DFT results

Compound & Space group & System & Functional & Remark & Result \\
\hline
trigonal VSn$_2$Se$_6$ & P$\bar{3}$1m & - & rVV10 & not the ground state; doubtful & near-Fermi-level density of states (DOS, window half-width ≈ 0.2 eV) 0.604 states/eV per atom; Hill shear modulus 15.13 GPa; aggregate Young's modulus Y (VRH) 40.11 GPa; elastic stiffness constant C$_{11}$ 88.10 GPa; elastic stiffness constant C$_{12}$ 30.26 GPa; elastic stiffness constant C$_{13}$ 23.84 GPa \\
tetragonal Au$_3$AgIn$_3$Sb$_2$ & I$\bar{4}$m2 & -3% biaxial strain in the (110) plane, other dimensions held & MGGAC & - & near-Fermi-level density of states (DOS, window half-width ≈ 0.2 eV) 0.257 states/eV per atom \\
YB6 & Pm-3m & +3% uniaxial strain along [111] & DFT-PBEsol & - & near-Fermi-level density of states (DOS, window half-width ≈ 0.2 eV) 0.118 states/eV per atom; strain energy E$_s$ 2.215 meV/atom; uniaxial stress (tension positive) 2.300 GPa \\
tetragonal WFe$_3$ & P4/mmm & - & DFT (LDA) & - & near-Fermi-level density of states (DOS, window half-width ≈ 0.2 eV) 0.759 states/eV per atom; mean Fermi speed 3.139 10⁵ m/s; spin polarization around the Fermi energy 15.75 %; maximum site-projected spin moment 2.522 Bohr magnetons \\
hexagonal Y$_3$Au$_2$Ag$_3$ & P$\bar{6}$2m & +2% uniaxial strain along [11-20] & DFT (r2SCAN) & - & near-Fermi-level density of states (DOS, window half-width ≈ 0.2 eV) 0.546 states/eV per atom; strain energy E$_s$ 2.209 meV/atom; uniaxial stress (tension positive) 1.571 GPa \\
Nb & Im-3m & -3% uniaxial strain along [001] & LAK & - & near-Fermi-level density of states (DOS, window half-width ≈ 0.2 eV) 1.531 states/eV per atom; mean Fermi speed 5.401 10⁵ m/s; strain energy E$_s$ 8.262 meV/atom; uniaxial stress (tension positive) -4.154 GPa \\
trigonal ZrWNbC$_3$ & P3m1 & - & HSE12s & - & near-Fermi-level density of states (DOS, window half-width ≈ 0.2 eV) 0.281 states/eV per atom \\
cubic Mg$_2$Y$_6$N & Fm$\bar{3}$m & -2.4% biaxial strain in the (001) plane & PBEsol+D3(BJ) & - & near-Fermi-level density of states (DOS, window half-width ≈ 0.2 eV) 1.177 states/eV per atom; strain energy E$_s$ 9.886 meV/atom; average of the two in-plane principal stresses (tension taken as positive) -2.669 GPa \\
NdNi4Cu & Cmmm & +1.5% biaxial strain in the (001) plane & vdW-DF2 & doubtful & near-Fermi-level density of states (DOS, window half-width ≈ 0.2 eV) 0.944 states/eV per atom; spin polarization around the Fermi energy 18.12 % \\
hexagonal SrLiSn & P$\bar{6}$m2 & - & HSE03 & - & near-Fermi-level density of states (DOS, window half-width ≈ 0.2 eV) 0.212 states/eV per atom \\
cubic Te & Pm$\bar{3}$m & at 3 GPa & DFT-PBEsol & - & near-Fermi-level density of states (DOS, window half-width ≈ 0.2 eV) 0.515 states/eV per atom; mean Fermi speed 16.76 10⁵ m/s \\
trigonal SnTi$_3$C$_2$Se$_2$ & P3m1 & - & WC & - & near-Fermi-level density of states (DOS, window half-width ≈ 0.2 eV) 0.395 states/eV per atom \\
monoclinic Ga$_2$Al$_2$N$_3$Sb & Cm & - & DFT (r2SCAN) & - & near-Fermi-level density of states (DOS, window half-width ≈ 0.2 eV) 0.160 states/eV per atom \\
orthorhombic Sc$_4$C & Cmce & - & DFT-PBEsol & - & near-Fermi-level density of states (DOS, window half-width ≈ 0.2 eV) 1.625 states/eV per atom \\
monoclinic W$_3$Ta$_2$NbAl$_2$ & Pm & - & HSE12s & - & near-Fermi-level density of states (DOS, window half-width ≈ 0.2 eV) 0.717 states/eV per atom \\
TiW2Al5 & P4/mmm & - & DFT (r2SCAN) & - & near-Fermi-level density of states (DOS, window half-width ≈ 0.2 eV) 0.537 states/eV per atom \\
trigonal SnSiTe$_3$ & P$\bar{3}$1m & -1.5% biaxial strain in the (0001) plane & mTASK & - & near-Fermi-level density of states (DOS, window half-width ≈ 0.2 eV) 0.327 states/eV per atom \\
cubic HfFeRhIn & F$\bar{4}$3m & on the lattice of HfFeRhAl & DFT (LDA) & - & near-Fermi-level density of states (DOS, window half-width ≈ 0.2 eV) 0.163 states/eV per atom; mean Fermi speed 3.338 10⁵ m/s; maximum site-projected spin moment 0.000 Bohr magnetons \\
orthorhombic Mg$_2$RhIn & Cmcm & +2.4% shear strain between [001] and [010] & DFT (r2SCAN) & - & near-Fermi-level density of states (DOS, window half-width ≈ 0.2 eV) 0.406 states/eV per atom; strain energy E$_s$ 1.405 meV/atom; τ 0.993 GPa \\
trigonal NbHf$_2$SiC$_4$ & P3m1 & - & DFT (r2SCAN) & - & near-Fermi-level density of states (DOS, window half-width ≈ 0.2 eV) 0.408 states/eV per atom \\
tetragonal Fe$_3$GaCd$_2$ & P4/mmm & on the lattice of Fe3GaAl2 & hybrid DFT (HSE06) & doubtful & near-Fermi-level density of states (DOS, window half-width ≈ 0.2 eV) 0.273 states/eV per atom; spin polarization around the Fermi energy -24.64 % \\
Nb5Sb & Cmmm & - & r²SCAN+SOC & - & near-Fermi-level density of states (DOS, window half-width ≈ 0.2 eV) 0.766 states/eV per atom \\
B2NSb & R3m & - & rSCAN & - & near-Fermi-level density of states (DOS, window half-width ≈ 0.2 eV) 0.129 states/eV per atom \\
tetragonal IrPt & I4$_1$/amd & - & DFT-PBEsol & - & near-Fermi-level density of states (DOS, window half-width ≈ 0.2 eV) 1.145 states/eV per atom; mean Fermi speed 4.481 10⁵ m/s; Hill shear modulus 154.8 GPa; aggregate Young's modulus Y (VRH) 402.8 GPa; elastic stiffness constant C$_{11}$ 501.8 GPa; elastic stiffness constant C$_{12}$ 258.9 GPa \\